Computed values

Formula	System	Theory	Remark	Participation of the named motion in the band [%]
a-SiO2 with 4.1 surface OH sites per nm²	band of the bend of OH bonded to Si (mixed with the Si-O stretch of OH bonded to Si; one mode per cell) at the reacting site after the step O-H* + SiHCl3 → O-SiHCl2* + HCl, A_cell = 1.5 nm²	r2SCAN+rVV10	one small patch, and a learned potential made the glass; the product may have lower forms	45